ordered Sc<sub>0.5</sub>In<sub>0.5</sub>N in P3m1, No. 156, 3 + 3 superlattice
functional: revPBE
mean electron mass: 0.20 electron masses

B<sub>2</sub>NAs in R3m, No. 160
functional: PET-OMat-S (machine-learned potential)
energy of formation: 0.1 eV per atom

Sn4TeSSe2 in P4/mmm, 2/2 superlattice
functional: PBE
remark: doubtful: differences from other cells or methods may come from unequal k-meshes, smearings or other settings
density: 5.819 g/cm³
mean distance to the nearest neighbour: 2.970 Å
lattice constant a: 4.308 Å
mean distance from S to its 6 nearest neighbours: 2.996 Å
mean distance from Te to its 6 nearest neighbours: 3.097 Å

TiTa<sub>2</sub>VC<sub>2</sub> in Pm, No. 6
functional: PET-MAD-S 1.6 (machine-learned potential)
shear modulus (Hill average): 110.7 GPa
Young's modulus (Hill average): 282.3 GPa
Poisson's ratio (Hill average): 0.276
longitudinal speed of sound in a polycrystal: 5.853 km/s
transverse speed of sound in a polycrystal: 3.257 km/s
elastic Debye temperature: 460.9 K